Computed values

amorphous SiOCN with 11% H (modelled as Si40O40N18C10H14), reaction Si-C + CH3OH → Si-OCH3 + H-C of one molecule with one Si-C bond, at one 1.98 Å bond picked for a low transition state and for a low product, with the attacked Si bonded to 2 O, 1 N and 1 C, and the leaving C to 2 H and 2 Si at angles of 97°, 109° and 140° to the bond
functional: transition-state theory on r2SCAN+rVV10
remark: not checked against measurements; the glass is a bond-switching model; no tunnelling or back reaction
log10 of the attempt frequency in s⁻¹ at 900 °C, including the zero-point energy factor: 14.0

amorphous fluorinated silicon oxide (SiOF) with 7 at.% fluorine (simulation cell Si₃₆F₈O₆₈), reaction Si-O + HBr → Si-Br + H-O of one molecule with one Si-O bond, single typical site: bond length 1.62 Å, Si under attack with 4 O neighbors, departing O with 2 Si neighbors and a bond angle of 142°
functional: transition-state theory on r2SCAN+rVV10
remark: not checked against measurements; the glass is a bond-switching model; the highest of 2 saddles; no tunnelling or back reaction
log10 of the attempt frequency in s⁻¹ at 25 °C, including the zero-point energy factor: 12.1
log10 of the first-order rate constant in s⁻¹ at 400 °C for a molecule adjacent to the bond: -4.8
common logarithm of the rate per bond in s⁻¹ at sorption equilibrium with 1 bar of gas at 400 °C: -8.3
log10 of the attempt frequency in s⁻¹ at 400 °C, including the zero-point energy factor: 11.7
log10 of the first-order rate constant in s⁻¹ at 900 °C for a molecule adjacent to the bond: 2.1
common logarithm of the rate per bond in s⁻¹ at sorption equilibrium with 1 bar of gas at 900 °C: -2.5

amorphous SiO_x network with stoichiometry x = 1.75 (represented by Si₄₀O₇₀), reaction Si-O + H2 → Si-H + H-O of one molecule with one Si-O bond, single 1.65 Å Si-O bond singled out for a low TS, attacked Si center bearing 3 O and 1 Si, outgoing O attached to 2 Si with its other bond 135° from the one that breaks
functional: transition-state theory on r2SCAN+rVV10
remark: not checked against measurements; the glass is a bond-switching model; no tunnelling or back reaction
log10 of the attempt frequency in s⁻¹ at 900 °C, including the zero-point energy factor: 10.2

amorphous SiO₂ with one OH group per six Si atoms (Si₃₆O₇₅H₆ model), reaction Si-O + HBr → Si-Br + H-O of one molecule with one Si-O bond, single typical site: bond length 1.61 Å, Si under attack with 4 O neighbors, departing O with 2 Si neighbors and a bond angle of 170°
functional: transition-state theory on r2SCAN+rVV10
remark: not checked against measurements; the glass is a bond-switching model; rough, as the saddle's unstable mode wasn't resolved; the attacked bond doesn't fully break; a higher saddle may lie on the way; no tunnelling or back reaction
log10 of the attempt frequency in s⁻¹ at 25 °C, including the zero-point energy factor: 10.4
log10 of the first-order rate constant in s⁻¹ at 400 °C for a molecule adjacent to the bond: -4.2
common logarithm of the rate per bond in s⁻¹ at sorption equilibrium with 1 bar of gas at 400 °C: -9.9
log10 of the attempt frequency in s⁻¹ at 400 °C, including the zero-point energy factor: 11.1
log10 of the first-order rate constant in s⁻¹ at 900 °C for a molecule adjacent to the bond: 2.5
common logarithm of the rate per bond in s⁻¹ at sorption equilibrium with 1 bar of gas at 900 °C: -3.5

amorphous SiO2 of low density, reaction Si-O + H2 → Si-H + H-O of one molecule with one Si-O bond, at one 1.62 Å bond picked as typical, with the attacked Si bonded to 4 O, and the leaving O to 2 Si at an angle of 129° to the bond
functional: transition-state theory on r2SCAN+rVV10
remark: not checked against measurements; the glass is a bond-switching model; no tunnelling or back reaction
log10 of the attempt frequency in s⁻¹ at 900 °C, including the zero-point energy factor: 9.9

organosilicate glass (SiCOH) with CH2 as a quarter of its bridges (modelled as Si32C16O48H32), reaction Si-C + HBr → Si-Br + H-C of one molecule with one Si-C bond, at one 1.84 Å bond picked as typical, with the attacked Si bonded to 3 O and 1 C, and the leaving C to 2 H and 2 Si at angles of 110°, 110° and 110° to the bond
functional: transition-state theory on r2SCAN+rVV10
remark: not checked against measurements; the glass is a bond-switching model; no tunnelling or back reaction
log10 of the attempt frequency in s⁻¹ at 25 °C, including the zero-point energy factor: 11.6
log10 of the first-order rate constant in s⁻¹ at 400 °C for a molecule adjacent to the bond: -4.7
common logarithm of the rate per bond in s⁻¹ at sorption equilibrium with 1 bar of gas at 400 °C: -8.1
log10 of the attempt frequency in s⁻¹ at 400 °C, including the zero-point energy factor: 12.0
log10 of the first-order rate constant in s⁻¹ at 900 °C for a molecule adjacent to the bond: 2.5
common logarithm of the rate per bond in s⁻¹ at sorption equilibrium with 1 bar of gas at 900 °C: -2.2

a-Nb₂O₅, reaction Nb-O + HF → Nb-F + H-O of one molecule with one Nb-O bond, single typical site: bond length 1.83 Å, Nb under attack with 5 O neighbors, departing O with 2 Nb neighbors and a bond angle of 136°
functional: transition-state theory on r2SCAN+rVV10
remark: not checked against measurements; a learned potential made the glass; other bonds change too; the attacked bond doesn't fully break; a higher saddle may lie on the way; no tunnelling or back reaction
log10 of the attempt frequency in s⁻¹ at 25 °C, including the zero-point energy factor: 13.7
log10 of the attempt frequency in s⁻¹ at 400 °C, including the zero-point energy factor: 12.7
log10 of the attempt frequency in s⁻¹ at 900 °C, including the zero-point energy factor: 12.4